r²SCAN predicts that SrO2 (Pa-3) has an electron effective mass of 1.80 m_e.
r²SCAN+D3(BJ) predicts that CClN (I4mm, No. 107) (remark: doubtful) has an electron effective mass of 1.25 m_e.
r²SCAN gives Bi2GaS4Cl (C2/m) (at 1.5 GPa) an electron effective mass of 0.31 m_e.
r²SCAN gives O6PbSrTi2 (P4/mmm, No. 123) (at 4 GPa) (remark: doubtful) an electron effective mass of 0.66 m_e.
TASK predicts that Mg2BeCd3Se6 (P3m1) has an electron effective mass of 0.24 m_e.
rVV10 predicts that B2H12N2Si2 (P2_1/c, No. 14) has an electron effective mass of 0.99 m_e.
rVV10 predicts that C8H26Al2N4 (P-1) (at 1.5 GPa) has an electron effective mass of 1.08 m_e.
SG4 predicts that α-PbO (P4/nmm) has an electron effective mass of 0.31 m_e.
r²SCAN gives GePt4Si2SnZr4 (Pm, No. 6) (+1.2% uniaxial strain along [001]) (remark: doubtful) an electron effective mass of 1.07 m_e.
HSE gives RbTaCl6 (R-3m) an electron effective mass of 2.10 m_e.
PBEsol+D3(BJ) gives C10H8N2O2Te (P-1, No. 2) (remark: doubtful) an electron effective mass of 3.86 m_e.
rSCAN gives CsLaO6Sn2 (P4/mmm, No. 123) an electron effective mass of 0.21 m_e.
N12 gives C6H6I2N2O (P-1) (remark: doubtful) an electron effective mass of 3.30 m_e.
GGA-PBEsol gives BO2SeY (Cmc2_1, No. 36) (+1.2% uniaxial strain along [010]) an electron effective mass of 1.96 m_e.
AK13 predicts that Mg2PbTe4Zn (Pm, No. 6) (on the lattice of Mg2HgZnTe4) has an electron effective mass of 0.33 m_e.
r²SCAN predicts that Cl10KLiSn4 (I422, No. 97) (at 3 GPa) (remark: doubtful) has an electron effective mass of 0.50 m_e.
rev-vdW-DF2 predicts that MoTe4W (Amm2, No. 38) (remark: doubtful) has an electron effective mass of 0.50 m_e.
HSE predicts that AsF5Fr2O (I4mm, No. 107) has an electron effective mass of 0.56 m_e.
r²SCAN predicts that CdBe4SSe4 (R3m) has an electron effective mass of 0.39 m_e.
LDA predicts that C14H10N4O4 (P-1, No. 2) (-2.4% uniaxial strain along [100]) has an electron effective mass of 3.23 m_e.
MGGAC gives Ca2Cl2HgO2 (C2/m, No. 12) an electron effective mass of 0.68 m_e.
rVV10 gives Cu2ZrO3 (P21/m) an electron effective mass of 0.97 m_e.
MS0 predicts that BrCl5Cs2Ni (I4mm, No. 107) (-1.2% biaxial strain in the (001) plane) (remark: doubtful) has an electron effective mass of 1.33 m_e.
r²SCAN gives FNa3Te (Pm-3m, No. 221) (+0.5% biaxial strain in the (001) plane) an electron effective mass of 0.26 m_e.
r²SCAN+D3(BJ) predicts that C9H3Cl2NO2S (C2/c, No. 15) (at 1.5 GPa) has an electron effective mass of 3.07 m_e.
r²SCAN predicts that InN8ScY6 (P2/m, No. 10) has an electron effective mass of 0.28 m_e.
SCC-DFTB+LJ (tight binding) predicts that C18H12N4 (P-1, No. 2) (at 2 GPa) (remark: doubtful) has an electron effective mass of 2.85 m_e.
GGA-PBEsol predicts that In2S2Se (I4_1md, No. 109) has an electron effective mass of 0.25 m_e.
r²SCAN predicts that AgF6KPt (P312, No. 149) (remark: doubtful) has an electron effective mass of 4.86 m_e.
GGA-PBEsol predicts that CsPO2 (P3121) has an electron effective mass of 5.02 m_e.
rVV10 gives C4H4N6S2 (C2/c) (at 2 GPa) (remark: doubtful: two programs disagree under rVV10) an electron effective mass of 3.98 m_e.
HSE06+D3(BJ) predicts that C2F2O4Xe (C2/m, No. 12) (at 0.5 GPa) has an electron effective mass of 2.05 m_e.